Calculations on Ta2NiGa3 in P6_3/mmc with r2SCAN meta-GGA yield a density of 12.13 g/cm³, a cohesive energy of 5.24 eV/atom and a states at Fermi level of 0.324 per eV per atom.